Q: What does DFT-r2SCAN give for a (11-20)-oriented VTa3P4 surface (P63/mmc, No. 194)?
A: The surface energy is 2.5 J/m².

Task: estimate the DFT-r2SCAN result for the (100) surface of Zr5Ge3O16 (C2).
Answer: surface energy 1.5 J/m²

Q: What does r2SCAN+U give for a (001)-oriented CuCo2O4H surface (P21/m, No. 11) (without spin polarization)?
A: The surface energy is 0.7 J/m².

Q: What does r2SCAN+rVV10 give for a (010)-oriented Al5As3S3 surface (Pmc21, No. 26)?
A: The surface energy is 0.7 J/m².